Calculated properties

The reaction RuO4 → RuO3* + O* at a full inhibitor layer of acetylacetone (enol) (bound by Hacac → C5H7O2* + ½ H2; 2.5 per nm²), less one molecule per cell, on bare Ru(0001) (1.57 nm² cell, gas at 10 Pa) was studied in transition-state theory on optB88-vdW//r²SCAN+rVV10 (remark: not checked against measurements; other bonds change too; with estimated vibrations), where its log10(k_−1/s⁻¹) for the reverse step at 250 °C equals 2.8.
Within transition-state theory on optB88-vdW//r²SCAN+rVV10, the reaction N-H* + MoCl5 → N-MoCl4* + HCl on NH2-terminated α-cristobalite SiO2(101) (4.9 NH2/nm²) (at a gas pressure of 10 Pa, in a 1.63 nm² simulation cell) (remark: r2SCAN+rVV10 missed its lab check on sticking probabilities; the adsorbed by-product has given its proton to another atom; the slab has a lower form; the surface is metastable, as it has a lower form) is found to have a log10(k_−1/s⁻¹) for the reverse step at 250 °C of 10.4.
Within transition-state theory on rev-vdW-DF2//r²SCAN+rVV10, the reaction MoCp2H2 → MoH(C5H5)2* + H* (MoCp2H2 = bis(cyclopentadienyl)dihydridomolybdenum) on clean (110) facet of Mo (at a gas pressure of 10 Pa, in a 1.12 nm² simulation cell) (remark: this method missed its lab check on sticking probabilities; a lower path may exist; the product isn't quite the equation's; the saddle may be that of another motion) is found to have a log10(k_−1/s⁻¹) for the reverse step at 250 °C of 3.0.
Within transition-state theory on r²SCAN+rVV10, the reaction EtI → C2H4* + I* + H* (in which further bonds part too; EtI = iodoethane) on clean (110) facet of W (at a gas pressure of 10 Pa, in a 1.13 nm² simulation cell) (remark: this method missed its lab check on sticking probabilities; a structure isn't fully relaxed; other bonds change too) is found to have a log10(k_−1/s⁻¹) for the reverse step at 250 °C of -17.8.
Within transition-state theory on optB88-vdW//r²SCAN+rVV10, the reaction MoCl5 → MoCl4* + Cl* at a full inhibitor layer of pivalic acid (bound by tBuCOOH → C5H9O2* + ½ H2; 3.9 per nm²) on bare TiN(100) (1.78 nm² cell, gas at 10 Pa) (remark: not checked against measurements; a product has no bond to the surface, and might desorb; an unconfirmed saddle; each molecule is taken to wait as the bound ion; the reference layer relaxed to a lower form; with estimated vibrations) is found to have a log10(k_−1/s⁻¹) for the reverse step at 400 °C of -1.3.
The reaction O-H* + MoCl5 → O-MoCl4* + HCl at a full inhibitor layer of acetylacetone (enol) (bound by Hacac + OH* → C5H7O2* + H2O; 3.6 per nm²) on amorphous Al2O3 surface bearing 7.2 OH groups per nm² (at a gas pressure of 10 Pa, in a 1.11 nm² simulation cell) was studied in transition-state theory on optB88-vdW//r²SCAN+rVV10 (remark: not checked against measurements; a surface atom is drawn up, over an unknown barrier; an unconfirmed saddle; one patch of a glass that a learned potential made; the slab has a lower form; with estimated vibrations), where its log10(k_−1/s⁻¹) for the reverse step at 400 °C equals 2.3 and its log10 of the probability of reaction per gas-surface collision at 400 °C equals -13.2.
Within transition-state theory on optB88-vdW//r²SCAN+rVV10, the reaction [C5H7O2]* + Zr(NMe2)4 → NMe2* + [C5H7O2]Zr(NMe2)3* (Zr(NMe2)4 = tetrakis(dimethylamido)zirconium) at a full inhibitor layer of acetylacetone (enol) (bound by Hacac → C5H7O2* + ½ H2; 2.7 per nm²), less one molecule per cell, on clean (111) facet of Cu (at a gas pressure of 10 Pa, in a 1.48 nm² simulation cell) (remark: not checked against measurements; a product has no bond to the surface, and might desorb; from a constrained structure, not a true saddle; with estimated vibrations) is found to have a log10(k_−1/s⁻¹) for the reverse step at 250 °C of 5.8.
The reaction O-H* + HfCp(NMe2)3 → O-Hf(C5H5)(NMe2)2* + HNMe2 (HfCp(NMe2)3 = (cyclopentadienyl)tris(dimethylamido)hafnium) on amorphous HfO2 with 6.7 OH per nm² (1.19 nm² cell, gas at 10 Pa) was studied in transition-state theory on HSE06-D3(BJ)//r²SCAN+rVV10 (remark: r2SCAN+rVV10 missed its lab check on sticking probabilities; a lower path may exist; one patch of a glass that a learned potential made), where its log10(k_−1/s⁻¹) for the reverse step at 250 °C equals 8.2 and its log10 of the probability of reaction per gas-surface collision at 250 °C equals 0.0.
Within transition-state theory on rev-vdW-DF2//r²SCAN+rVV10, the reaction N-H* + Hf(OtBu)4 → N-Hf(OtBu)3* + tBuOH (Hf(OtBu)4 = tetrakis(tert-butoxo)hafnium) at a full inhibitor layer of butanal (bound by butanal → C4H8O*; 0.9 per nm²) on amorphous Si3N4 with 4.3×10¹⁴ cm⁻² NH2 and 4.3×10¹⁴ cm⁻² NH (at a gas pressure of 10 Pa, in a 1.16 nm² simulation cell) (remark: not checked against measurements; an unconfirmed saddle; its edge-sharing tetrahedra may be unusually reactive; one patch of a glass that a learned potential made; the slab has a lower form; with estimated vibrations) is found to have a log10(k_−1/s⁻¹) for the reverse step at 250 °C of 7.9 and a log10 of the probability of reaction per gas-surface collision at 250 °C of -6.9.
The reaction O-H* + HfCl4 → O-HfCl3* + HCl at a full inhibitor layer of acetic acid (bound by AcOH + OH* → C2H3O2* + H2O; 3.4 per nm²), less one molecule per cell, on native oxide of tungsten, modeled as amorphous WO3 with 4.1 OH per nm² (at a gas pressure of 10 Pa, in a 1.46 nm² simulation cell) was studied in transition-state theory on optB88-vdW//r²SCAN+rVV10 (remark: not checked against measurements; one patch of a glass that a learned potential made; with estimated vibrations), where its log10(k_−1/s⁻¹) for the reverse step at 250 °C equals 12.5 and its log10 of the probability of reaction per gas-surface collision at 250 °C equals -0.1.